DFT results

formula	space group	theory	computed bandgap [eV]
ZrTi2O6	C2/m	DFT-r2SCAN	3.38
As2O5 (arsenic pentoxide)	P2_12_12_1	DD-r²SCANH with spin-orbit coupling	5.37